HSE06 run on C-type Y2O3, Al substituting for Y adjacent to Al substituting for Y, charge +1, spin 1/2, on the Y site with 6 O at a mean 2.28 Å and the Y site with 6 O at a mean 2.28 Å, about C1 symmetry, nucleus: O with 1 Al at 1.85 Å and 3 Y at 2.34 to 2.38 Å, 2.48 Å from the atom with the most spin (remark: a lower, rearranged state exists) finished: isotropic ¹⁷O hyperfine constant A_iso = -24.9 MHz, ¹⁷O anisotropic hfi parameter (A∥ − a)/2 = -16.8 MHz, ¹⁷O NQCC = -1.46 MHz, nuclear quadrupole coupling asymmetry η = 0.31, atomic spin population (Voronoi partitioning) = 0.096 electrons, N_s↑ − N_s↓ in the atom's PAW sphere = 0.004 electrons
HSE06 run on monoclinic ZrO2, C substituting for O adjacent to Mg substituting for Zr, charge 0, spin 1, on the O site with 3 Zr at a mean 2.09 Å, about C1 symmetry, nucleus: O with 1 C at 1.32 Å, 1 Mg at 2.16 Å and 2 Zr at 2.21 to 2.75 Å, 1.32 Å from the atom with the most spin finished: isotropic ¹⁷O hyperfine constant A_iso = -13.5 MHz, ¹⁷O anisotropic hfi parameter (A∥ − a)/2 = 12.4 MHz, ¹⁷O NQCC = -5.54 MHz, nuclear quadrupole coupling asymmetry η = 0.43, atomic spin population (Voronoi partitioning) = 0.285 electrons, N_s↑ − N_s↓ in the atom's PAW sphere = 0.004 electrons
DD-PBE0 on HSE06 geometries run on rutile SnO2, Ga substituting for Sn adjacent to Ga substituting for Sn, charge -1, spin 1/2, about Cs symmetry, nucleus: O with 2 Ga at 2.17 Å and 1 Sn at 2.18 Å, with the most spin finished: isotropic ¹⁷O hyperfine constant A_iso = -51.4 MHz, ¹⁷O anisotropic hfi parameter (A∥ − a)/2 = -134 MHz, ¹⁷O NQCC = -13.8 MHz, atomic spin population (Voronoi partitioning) = 0.926 electrons
DD-PBE0 on HSE06 geometries run on hafnon (HfSiO4), La substituting for Hf, charge 0, spin 1/2, about C1 symmetry, nucleus: O with 1 Si at 1.65 Å and 1 Hf at 2.09 Å, with the most spin (remark: the defect's images may have set the spin's place) finished: isotropic ¹⁷O hyperfine constant A_iso = -57.8 MHz, ¹⁷O anisotropic hfi parameter (A∥ − a)/2 = -93.2 MHz, ¹⁷O NQCC = -9.46 MHz, atomic spin population (Voronoi partitioning) = 0.568 electrons
DD-PBE0 on HSE06 geometries run on beta-Ga2O3 (space group No. 12), Be substituting for Ga adjacent to In substituting for Ga, charge +1, spin 1, on the Ga site with 4 O at a mean 1.84 Å and the Ga site with 6 O at a mean 2.00 Å, about C1 symmetry, nucleus: O with 3 Ga at 1.87 to 2.00 Å, 4.55 Å from the atom with the most spin finished: isotropic ¹⁷O hyperfine constant A_iso = -25.9 MHz, ¹⁷O anisotropic hfi parameter (A∥ − a)/2 = -19.0 MHz, ¹⁷O NQCC = 1.50 MHz, atomic spin population (Voronoi partitioning) = 0.222 electrons
r2SCAN on HSE06 geometries run on HfZrO4 (space group No. 7), Y substituting for Zr adjacent to H in an interstitial position, polar orthorhombic phase, Hf and Zr in alternate (001) planes, charge +1, spin 1/2, about C1 symmetry, nucleus: O with 2 Hf at 2.10 to 2.15 Å, 1 O at 2.34 Å and 1 Y at 2.40 Å, with the most spin (remark: a lower, rearranged state exists; in a test radical the isotropic part was over 25% off the all-electron value) finished: isotropic ¹⁷O hyperfine constant A_iso = -76.8 MHz, ¹⁷O anisotropic hfi parameter (A∥ − a)/2 = -84.1 MHz
PBEsol on HSE06 geometries run on baddeleyite-type HfO2, Tc substituting for Hf, charge +2, spin 1/2, about C1 symmetry, nucleus: O with 1 Tc at 1.86 Å and 2 Hf at 2.23 to 2.27 Å, 1.86 Å from the atom with the most spin finished: isotropic ¹⁷O hyperfine constant A_iso = -1.39 MHz, ¹⁷O anisotropic hfi parameter (A∥ − a)/2 = -12.2 MHz, ¹⁷O NQCC = -4.20 MHz, atomic spin population (Voronoi partitioning) = 0.067 electrons
r2SCAN on HSE06 geometries run on MgO (space group Fm-3m), N on O's site next to Ti on Mg's site, charge -1, spin 1, about C2 symmetry, nucleus: O with 5 Mg at 2.03 to 2.14 Å and 1 Ti at 2.19 Å, 2.19 Å from the atom with the most spin, mean of 2 alike (remark: in a test radical the isotropic part was over 25% off the all-electron value) finished: isotropic ¹⁷O hyperfine constant A_iso = -1.50 MHz, ¹⁷O anisotropic hfi parameter (A∥ − a)/2 = -1.56 MHz
DD-PBE0 on HSE06 geometries run on rutile GeO2 (space group No. 136), Mo substituting for Ge, charge +1, spin 1/2, about D2h symmetry, nucleus: O with 3 Ge at 1.88 to 1.92 Å, 3.45 Å from the atom with the most spin, mean of 4 alike finished: isotropic ¹⁷O hyperfine constant A_iso = -4.40 MHz, ¹⁷O anisotropic hfi parameter (A∥ − a)/2 = -0.97 MHz, ¹⁷O NQCC = 8.12 MHz, atomic spin population (Voronoi partitioning) = 0.005 electrons
HSE06 run on wurtzite ZnO (space group P63mc), Mo on Zn's site, charge +3, spin 1/2, about Cs symmetry, nucleus: O with 1 Mo at 1.86 Å and 3 Zn at 2.10 to 2.20 Å, 1.86 Å from the atom with the most spin, mean of 2 alike finished: isotropic ¹⁷O hyperfine constant A_iso = -1.97 MHz, ¹⁷O anisotropic hfi parameter (A∥ − a)/2 = -9.67 MHz, ¹⁷O NQCC = 2.78 MHz, nuclear quadrupole coupling asymmetry η = 0.46, atomic spin population (Voronoi partitioning) = 0.051 electrons, spin-up minus spin-down p occupation in the atom's PAW sphere = 0.025 electrons
r2SCAN on HSE06 geometries run on α-quartz SiO2, Ag substituting for Si, charge +1, spin 1, about C1 symmetry, nucleus: O with 1 Si at 1.63 Å and 1 Ag at 1.89 Å, 3.15 Å from the atom with the most spin (remark: a lower, rearranged state exists; may be spin-contaminated; in a test radical the isotropic part was over 25% off the all-electron value) finished: isotropic ¹⁷O hyperfine constant A_iso = -5.38 MHz, ¹⁷O anisotropic hfi parameter (A∥ − a)/2 = -12.7 MHz
DD-PBE0 on HSE06 geometries run on rutile TiO2 (space group No. 136), Al substituting for Ti adjacent to H in an interstitial position, charge +1, spin 1/2, about C1 symmetry, nucleus: O with 3 Ti at 1.90 to 2.12 Å, 2.73 Å from the atom with the most spin finished: isotropic ¹⁷O hyperfine constant A_iso = -5.09 MHz, ¹⁷O anisotropic hfi parameter (A∥ − a)/2 = -6.07 MHz, atomic spin population (Voronoi partitioning) = 0.035 electrons
PBEsol on HSE06 geometries run on zircon (ZrSiO4), P substituting for Si, charge -2, spin 1/2, about C1 symmetry, nucleus: O with 2 Zr at 1.92 to 2.02 Å, 2.67 Å from the atom with the most spin (remark: this charge is never the stable one) finished: isotropic ¹⁷O hyperfine constant A_iso = -23.4 MHz, ¹⁷O anisotropic hfi parameter (A∥ − a)/2 = -2.19 MHz, ¹⁷O NQCC = 1.14 MHz, atomic spin population (Voronoi partitioning) = 0.027 electrons
DD-PBE0 on HSE06 geometries run on α-Al2O3 (space group No. 167), Zr substituting for Al adjacent to Zr substituting for Al, charge +1, spin 1/2, about D3 symmetry, nucleus: O with 4 Al at 1.84 to 1.97 Å, 4.32 Å from the atom with the most spin, mean of 6 alike finished: isotropic ¹⁷O hyperfine constant A_iso = -0.90 MHz, ¹⁷O anisotropic hfi parameter (A∥ − a)/2 = -0.16 MHz, ¹⁷O NQCC = 2.19 MHz, atomic spin population (Voronoi partitioning) = 0.001 electrons
PBEsol on HSE06 geometries run on InGaZnO4 (space group No. 10), W substituting for In adjacent to a Zn antisite on the Ga site, Ga and Zn ordered in rows, charge 0, spin 1, on the In site with 6 O at a mean 2.19 Å, about Cs symmetry, nucleus: O with 1 W at 2.03 Å, 1 Zn at 2.05 Å and 2 In at 2.19 to 2.24 Å, 2.03 Å from the atom with the most spin, mean of 2 alike (remark: sensitive to the k-mesh) finished: isotropic ¹⁷O hyperfine constant A_iso = -5.45 MHz, ¹⁷O anisotropic hfi parameter (A∥ − a)/2 = -2.23 MHz, ¹⁷O NQCC = 0.44 MHz, atomic spin population (Voronoi partitioning) = 0.049 electrons
HSE06 run on hexagonal La2O3 (space group P-3m1), Sn on La's site, charge 0, spin 1/2, about C3v symmetry, nucleus: O with 1 Sn at 2.09 Å and 3 La at 2.46 to 2.56 Å, 2.09 Å from the atom with the most spin, mean of 3 alike (remark: this charge is never the stable one) finished: isotropic ¹⁷O hyperfine constant A_iso = -67.6 MHz, ¹⁷O anisotropic hfi parameter (A∥ − a)/2 = -18.5 MHz, ¹⁷O NQCC = -4.03 MHz, nuclear quadrupole coupling asymmetry η = 0.04, atomic spin population (Voronoi partitioning) = 0.121 electrons, N_s↑ − N_s↓ in the atom's PAW sphere = 0.008 electrons